First-principles data

* CSi3 in #156: PET-OMat-S (machine-learned potential) enthalpy of formation 0.27 eV atom⁻¹
* Ni2GeSi in #11: optB88-vdW enthalpy of formation -0.32 eV atom⁻¹
* GaRu3 in #139: rev-vdW-DF2 (remark: doubtful: it includes the strain energy of another functional's geometry) enthalpy of formation 0.04 eV atom⁻¹
* RbCsO2 in #44: TPSS (remark: doubtful: it includes the strain energy of another functional's geometry) enthalpy of formation -1.01 eV atom⁻¹
* 2H-ScCuO2 in P63/mmc: GGA-PBE (remark: doubtful: it includes the strain energy of another functional's geometry) enthalpy of formation -2.36 eV atom⁻¹
* Pd4Pt2Si3 in #38: TPSS (remark: doubtful: it includes the strain energy of another functional's geometry) enthalpy of formation -0.72 eV atom⁻¹
* SnGe2SeTe2 in #156: GGA-PBE enthalpy of formation -0.20 eV atom⁻¹
* Ge2PBr in Pmn21, sheet, 1 layer: rev-vdW-DF2 enthalpy of formation -0.25 eV atom⁻¹
* CoCuSi2 in Pmn21: PET-OMat-S (machine-learned potential) (remark: doubtful: it relaxed to a cell whose proportions differ from the given one's by over 8%) enthalpy of formation -0.19 eV atom⁻¹
* niobium oxide arsenate in #129: GGA-PBE enthalpy of formation -1.93 eV atom⁻¹
* Sn2TiSiO8 in #156: GGA-PBEsol enthalpy of formation -2.10 eV atom⁻¹
* CsCl-type RhMg in #221: rVV10 (remark: doubtful: it includes the strain energy of another functional's geometry) enthalpy of formation -0.48 eV atom⁻¹